Computed values

compound, symmetry, system, functional, remark, result
initially clean SrO-terminated tetragonal SrTiO3(001) slab with 7.4 HF per square nanometre adsorbed, -, "removal of one surface atom as H2O(g), cell area 1.21 nm²", HSE06//r²SCAN+rVV10, "not checked against measurements; a rebuilt layer, which a real surface needn't reach; an upper bound", "E_removal (easiest site found, any ligands from the surface) 0.79 eV"
Re, P63/mmc, Na on a lattice site, DFT-r2SCAN, not checked against measurements, solution energy of Na relative to bulk Na 4.04 eV
non-crystalline Ga-Zn oxide of metal composition Ga:Zn = 1:5, -, "O atom (bonded to 1 Ga and 3 Zn; 3.63 Å from the defect) at interstitial H (charge +1; as a hydroxyl; nearest metals Zn at 2.4 Å, Zn at 2.5 Å, Zn at 2.5 Å, Zn at 2.6 Å and Zn at 2.6 Å)", DFT-r2SCAN, such values missed their lab check; a learned potential made the glass, nuclear quadrupole coupling constant C_Q of ¹⁷O -2.55 MHz; quadrupolar asymmetry parameter η_Q 0.66
a single Ir adatom on Pt(111) under 1.5% of biaxial compression, -, -, transition-state theory on r²SCAN+rVV10, not checked against measurements, hopping rate per path in the easiest direction at 25 °C 1.3e+08 s⁻¹; hopping rate per path in the easiest direction at 100 °C 9.3e+08 s⁻¹; hopping rate per path in the easiest direction at 250 °C 8.5e+09 s⁻¹; hopping rate per path in the easiest direction at 400 °C 2.9e+10 s⁻¹
(10-10)-oriented LaCl3 surface, -, "reaction La(tfac)* + Cl* + Htfac(g) → La(tfac)2* + HCl(g) (tfac = trifluoroacetylacetonate) at a top La atom (originally bonded to 8 Cl), cell area 1.96 nm²", ωB97M-V//r²SCAN+rVV10, not checked against measurements, reaction energy for uptake of the ligand -0.44 eV
"OH- and H-passivated Si(100)-2×1 (one of each per dimer, OH lining one side of the row and H the other)", -, "surface O atom (bonded to H and Si, and to Hf of the adsorbate; donating an H bond to N; 0.1 Å above the adsorbate-free surface's top heavy atom) beside intact adsorbed Hf(NEtMe)4, surface coverage 0.42 nm⁻²", r²SCAN on r²SCAN+rVV10 geometries, "the surface is metastable, as it has a lower form; at best metastable, as a reacted form is lower", "ground-state QTAIM charge of O -1.53 e; Bader charge on O in the core-hole state, including the charge of the hole -0.93 e"
bare Ag(111), -, "reaction NH3 → NH2* + H* (dissociative adsorption), 1.15 nm² cell", transition-state theory on RPBE//r²SCAN+rVV10, r2SCAN+rVV10 missed its lab check on barriers, log10 of the gas-surface reaction rate in s⁻¹ per free site at a reactant gas pressure of 1 Torr and 100 °C -25.7; log10 of the gas-surface reaction rate in s⁻¹ per free site at a reactant gas pressure of 1 Torr and 200 °C -19.7; log10 of the gas-surface reaction rate in s⁻¹ per free site at a reactant gas pressure of 1 Torr and 300 °C -15.7; log10 of the gas-surface reaction rate in s⁻¹ per free site at a reactant gas pressure of 1 Torr and 400 °C -12.9
Ag at the Σ7 (321)[-111] symmetric tilt grain boundary in fcc Rh, -, 1.23 solute atoms per nm², DFT-r2SCAN, this method missed its lab check, "segregation energy at the most stable site, relative to the most stable site in bulk Rh (negative = bound) -0.30 eV"
"In-Ga-Zn oxide (amorphous, 1:4:1 metal atomic ratio)", -, "O atom (bonded to 2 Ga and 1 Zn at 1.80 to 1.98 Å), pristine, quenched model 3", LAK on r²SCAN geometries, such values missed their lab check; a learned potential made the glass, nuclear quadrupole coupling constant C_Q of ¹⁷O -4.64 MHz
amorphous form of AlOF, -, "ligand transfer F* + AlCl2(CH3) → Cl* + AlFCl(CH3), which hands Cl to a top Al atom (originally bonded to 4 F and 2 O), cell area 1.39 nm²", r²SCAN+rVV10, one site of one small amorphous model; the starting site has a lower form, "ZPE correction to the activation energy from the adsorbed state 0.01 eV; ZPE correction to E_TS (referenced to separated reactants) 0.06 eV; zero-point vibrational energy correction to the adsorption energy before reaction 0.05 eV; zero-point energy correction to the reaction energy, from separated reactants to separated products -0.01 eV"
vitreous Si4O5N2, -, "reaction Si-N + HCl → Si-Cl + H-N of one molecule with one Si-N bond, at the saddle point for breaking one 1.62 Å bond between the attacked Si (bonded to 4 N) and the leaving N (bonded to 2 Si, bond angle 142°), selected for its low transition state", r²SCAN+rVV10, a learned potential made the glass; the attacked bond doesn't fully break, Bader charge on the attacked Si atom 3.10 e; Bader charge of the leaving nitrogen -2.16 e; Bader charge on the Cl atom of the molecule -0.53 e; partial charge (Bader) on the transferred H 0.41 e
non-crystalline In-Zn oxide of metal composition In:Zn = 5:1, -, "In atom (bonded to 5 O; 3.52 Å from the defect) at an O vacancy holding two H (charge +2; as one H on metal and a hydroxyl; the missing O was bonded to 3 In; nearest metals In at 2.0 Å, In at 2.3 Å, In at 2.7 Å, Zn at 2.8 Å and In at 3.5 Å)", HSE06 on r²SCAN geometries, "such values missed their lab check, which had only other elements; a learned potential made the glass", C_Q (e²qQ/h) of ¹¹⁵In 230 MHz
OH-terminated monoclinic HfO2(001) (7.6 bridging OH nm⁻²), -, "band of the O-H stretch of weakly hydrogen-bonded OH bonded to two Hf (one mode per cell) at the reacting site before the step O-H* + O-MoO2Cl* → (O)2MoO2* + HCl (earlier: MoO2Cl2 binds at O-H and loses Cl as HCl), simulation cell of 1.1 nm²", DFT-PBEsol, such values missed their lab check in r2SCAN+rVV10, wave number (harmonic) 3565 cm^-1
TiSi, Pnma, "K on Si's site, rich limits set by the pure elements or spontaneous vacancies, ignoring other compounds", PBEsol on r²SCAN geometries, not checked against measurements, "K impurity formation energy in the Ti-rich limit, referenced to bulk K 5.11 eV; K impurity formation energy in the Si-rich limit, referenced to bulk K 6.81 eV"
3C-SiC(001) 2×1 covered by H, -, "reaction SiHCl(g) + H* → SiH2Cl* (insertion in a surface bond) at a surface Si atom, surface supercell of 1.52 nm²", HSE06-D3(BJ)//r²SCAN+rVV10, not checked against measurements, "surface reaction barrier from the adsorbed reactant, E_act 0.19 eV; transition-state energy relative to the separated reactants -0.76 eV; energy barrier of the reverse step 1.59 eV"
the reaction Si2H6* → SiH3SiH2* + H* on Ni-terminated δ-Ni2Si(100) (axes b < a < c) precovered with 2.9 CH2CHCH2 per nm², -, 1.05 nm² cell, harmonic transition-state theory on r²SCAN+rVV10//rev-vdW-DF2, "the same calculation in rev-vdW-DF2 missed its lab check on clean surfaces' barriers; the layer rearranges into a higher form than its reference, and a lower one may exist", log10 of the unblocked reaction probability per gas-surface encounter at 300 °C (no blocking by the layer) 0.0
Ge4Se3S, P-1, "interstitial Mo, ordered alloy", DD-RSH-CAM, a lower state may be missing; a further charge may be stable; this method missed its lab check, highest stable charge state 3 e
Ce-doped cubic SrTiO3 (Pm-3m) with 6.25% of the Sr sites substituted (1.0×10²¹ cm⁻³), -, "periodically repeated neutral dopants, lattice constants fixed at the undoped r2SCAN values, no SOC", DFT-r2SCAN, not checked against measurements; forms that distort the whole host were lower, calculated center of gravity of the majority-spin in-gap impurity band relative to the valence-band maximum 1.87 eV; calculated energy of the in-gap impurity band bottom in the majority-spin channel with respect to the valence band edge 1.85 eV; calculated majority-spin in-gap impurity band maximum above the valence band edge 1.88 eV; degree of filling of the spin-majority impurity band in the forbidden gap 100 %; fraction of the majority-spin in-gap impurity band localized on Ce 95 %; percentage of the dopant-induced majority-spin band in the gap residing on the atoms next to cerium 1 %
a Si vacancy near the interface of nitrided SiO2 on the polar faces of 4H-SiC, -, "1.3 Å into the 4H-SiC from interface 2, the C face, (000-1), of 4H-SiC against nitrided SiO2, at a site bonded to 2 C + 2 N, Fermi level at the VBM of 4H-SiC, against Si", HISS, one site in one model; the defect moves or rebonds away from this site; includes a wider rearrangement of the stack; not converged with the cell's size; not checked against measurements, formation energy (q = +2) 1.38 eV; formation energy (q = +1) 3.24 eV
orthorhombic PbZrO3, -, interstitial Ru, DFT-HSE06, a lower state may be missing; a further charge may be stable; this method missed its lab check, highest stable charge state 5 e
zinc-blende ZnTe, -, Mn incorporated on the Zn sublattice, DFT-HSE06, this method missed its lab check, only stable charge state q 0.00 e
interstitial N in a stack of amorphous Ta2O5 between TiN(001) electrodes with 5.2 extra O per nm², -, "at interface 1, 0.8 Å away from the last atomic plane of the electrode, 8.6×10¹³ cm⁻²", DFT-HSE06, one site in one model; another form of the defect shifts it differently; only its sign was checked against measurements, electron injection barrier shift (positive = EWF increase) 0.01 eV
aniline adsorbed on bare amorphous Al2O3, -, "adsorbed as the whole molecule, 0.90 per square nanometre", r²SCAN+rVV10, "one small patch, and a learned potential made the glass", net Bader charge of the adsorbate 0.03 e; adsorption-induced vacuum level shift -1.25 eV
BP (F-43m) with 3.12% of the P atoms replaced by Ge (1.3×10²¹ cm⁻³), -, "periodically repeated neutral dopants, lattice constants fixed at the undoped r2SCAN values, no SOC", LAK on r²SCAN geometries, not checked against measurements, doping-induced energy shift of the bottom level of the split CB edge manifold 0.067 eV; unfolding weight of the lowest-energy CBM sublevel 89 %; change in energy on doping of the second-lowest level arising from the conduction band edge splitting 0.195 eV; spectral weight of the second-lowest level of the split conduction band edge 9 %